{"compound": "Ta2ReS6", "space_group": "Cm", "method": "vdW-DF3-opt2", "density of states within about 0.2 eV of the Fermi level [states/eV per atom]": 0.386}
{"compound": "Ac2HfN2Se2", "space_group": "I4/mmm", "method": "r2SCAN meta-GGA", "energy of formation [eV per atom]": -2.12}
{"compound": "C2H6N4Se2", "space_group": "P21/c", "system": "at 3 GPa", "method": "r²SCAN+D3(BJ)", "volume [Å³ per atom]": 10.0}
{"compound": "CaH4O2Br2", "space_group": "C2/m", "method": "MACE-MPA-0 (machine-learned potential)", "bulk modulus [GPa]": 20}
{"compound": "C12H28NiP2Se4", "space_group": "P21/c", "system": "at 3 GPa", "method": "r²SCAN+rVV10", "remark": "doubtful", "hole mass (harmonic mean over directions) [m_e]": 7.270}
{"compound": "Ni2Cu", "space_group": "Immm", "method": "r2SCAN meta-GGA", "volume [Å³ per atom]": 10.8}
{"compound": "TiCrAlC", "space_group": "P-3m1", "method": "DFT (PBEsol)", "calculated band gap [eV]": 0.00}
{"compound": "Rb2Li2SeTe", "space_group": "P4mm", "method": "HSE06 hybrid DFT", "calculated band gap [eV]": 3.07}
{"compound": "Na2CdZnF6", "space_group": "Fm-3m", "method": "DFT (PBEsol)", "lowest optical phonon at the zone centre (negative if imaginary) [cm⁻¹]": -136.4}
{"compound": "Ba2Sc3GaO8", "space_group": "P3", "system": "lattice parameters set to Ba2Al3GaO8 values", "method": "HISS", "calculated smallest direct gap [eV]": 5.938}
{"compound": "Ti3MoSe8", "space_group": "P-3m1", "method": "BEEF-vdW", "density of states within about 0.4 eV of the Fermi level [states/eV per atom]": 0.451}
{"compound": "praseodymium oxyselenide", "space_group": "P-3m1", "method": "DFT (PBEsol)", "density [g/cm³]": 7.096, "mean distance to the nearest neighbour [Å]": 2.472, "lattice constant a [Å]": 3.913, "lattice constant c [Å]": 6.930, "mean distance from the Se site to its 6 nearest neighbours [Å]": 3.016, "measured": "density 6.65 g/cm³ (hexagonal), a = 4.01, c = 7.04 Å (hexagonal)"}
{"compound": "ordered Mg0.5Cd0.5Sn2O3", "space_group": "Pm", "system": "biaxially strained by +2% in the (001) plane", "method": "r²SCAN+D3(BJ)", "lattice constant a [Å]": 5.781, "lattice constant b [Å]": 4.046, "lattice constant c [Å]": 9.057, "density [g/cm³]": 5.547, "mean distance to the nearest neighbour [Å]": 2.088, "shortest distance from Mg to its first shell of neighbours [Å]": 1.933}
{"compound": "KRbCd2Ir2Cl12", "space_group": "C2", "system": "+2% uniaxial strain along [100], other dimensions held", "method": "r2SCAN meta-GGA", "remark": "doubtful", "hole mass (harmonic mean over directions) [m_e]": 3.182}
{"compound": "Co3Ni5", "space_group": "P4/mmm", "system": "lattice parameters set to Co3Cu5 values", "method": "PBEsol+SOC", "net moment [μB per atom]": 1.05}
{"compound": "CrPt5", "space_group": "Pm", "system": "uniaxial strain ε = +1.2% along [010]", "method": "DFT (PBEsol)", "longest distance from Pt to its first shell of neighbours [Å]": 2.879, "mean transverse strain [%]": -0.331}